Simulation summary

Compound & Space group & Functional & Remark & E$_{form}$ [eV per atom] \\
\hline
ZrTiCu & P4/mmm & HSE06 & - & -0.08 \\
NbRu2 & P63/mmc & HSE06 & doubtful: it includes the strain energy of another functional's geometry & 0.06 \\
Li$_3$Hf$_2$ZrSe$_6$ & P-31m & SCAN+rVV10 & - & -1.47 \\
KGeP & R3m & PBEsol+D3(BJ) & doubtful: it includes the strain energy of another functional's geometry & -0.33 \\
LaInSe$_3$ & P2$_1$/m & rev-vdW-DF2 & - & -1.21 \\
IrPSe & Pmn2$_1$ & r2SCAN-L & - & -0.63 \\
Mg$_2$SiGeAs$_4$ & I-4 & HSE06 & - & -0.38 \\
BaCuGe$_3$ & I4mm & HSE06 & - & -0.35 \\